Co1 Gd1 Si3(100) in I4mm, 4.0 Å film
functional: PBEsol+SOC
work function: 4.35 eV

Ba2 La1 Rh1(100) in P4/nmm, 12.3 Å film
functional: vdW-DF-cx
work function: 0.94 eV